Calculated properties

| Crystal | Space group | System | Functional | Remark | Result | observed |
|---|---|---|---|---|---|---|
| zincite (zinc oxide) | - | substitutional Ni on the Zn site (Ni(Zn)), M_tot = 3 μ_B at q = +1, M_tot = 2 μ_B at q = 0 | HSE06 | - | (1+/0) thermodynamic transition level above the valence band edge 1.03 eV; (1+/0) thermodynamic transition level below the conduction band edge 1.51 eV | ZnO (P63mc): defect level below the conduction band 0.036 eV (single crystal, for Ni, donor, Ni 7.0e17 cm-3, Hall effect vs temperature) |
| 4H-silicon carbide | #186 | substitutional Be on the Si site paired with substitutional Be on the Si site (Be(Si)–Be(Si)), charge-state-specific ground-state geometry | HSE06 | the pair may not be bound; not checked against measurements | (1-/2-) thermodynamic transition level above the valence band edge 0.88 eV; pressure dependence of the (-1/-2) level above E_V, d(E_T − E_V)/dP -2 meV/GPa; ∂(E_CBM − ε(-1/-2))/∂P 5 meV/GPa | - |
| InGaZnO4 | P2/m | Mg on Zn's site next to a vacancy of Zn, with its cations ordered, net spin 1 μB at charge -1 and 0 μB at charge -2 | HSE06 | one charge is never the lowest (negative U) | (1-/2-) thermodynamic transition level above the valence band edge 1.13 eV; (1-/2-) thermodynamic transition level below the conduction band edge 1.89 eV | - |
| isolated Ag atom dissolved in a-SiO2 (OH:Si = 1:6) | - | mean over the most stable site of each cell | DD-PBE0 on r2SCAN geometries | not checked against measurements; the glass is a bond-switching model; an electronic state is unsure; this method may prefer other sites | (2+/1+) thermodynamic transition level above the valence band edge 1.20 eV | - |
| Al8SbAs7 | #216 | substitutional Cl on the Sb site (Cl(Sb)), chemically ordered alloy | HSE06 | a charge may not be stable | (2+/1+) thermodynamic transition level above the valence band edge 1.30 eV; (2+/1+) thermodynamic transition level below the conduction band edge 0.37 eV; (1+/0) thermodynamic transition level above the valence band edge 1.39 eV; (1+/0) thermodynamic transition level below the conduction band edge 0.27 eV | - |
| an extra Rh atom in amorphous GeS2 | - | mean over cells' lowest sites | r2SCAN | not checked against measurements; a learned potential made the glass; the guest binds to a flaw of the glass in some cells; an electronic state is unsure; charge or spin leaves the guest in some cells; inside a band | (3+/2+) thermodynamic transition level above the valence band edge -0.60 eV; (2+/1+) thermodynamic transition level above the valence band edge -0.51 eV | - |
| Al3GaP4 | #215 | As in an interstitial position (As(i)), chemically ordered alloy | r2SCAN with HSE06 band edges | a lower state may be missing | (1+/1-) thermodynamic transition level above the valence band edge 1.54 eV; (1+/1-) thermodynamic transition level below the conduction band edge 0.77 eV | - |
| 2H-tungsten diselenide | - | Mo in an interstitial position (Mo(i)) | HSE06 | a lower state may be missing; less sure for a partly filled d or f shell; a charge may not be stable; this method missed its lab check | (3+/2+) thermodynamic transition level above the valence band edge 0.01 eV; (3+/2+) thermodynamic transition level below the conduction band edge 1.50 eV; (0/1-) thermodynamic transition level above the valence band edge 1.48 eV; (0/1-) thermodynamic transition level below the conduction band edge 0.04 eV | - |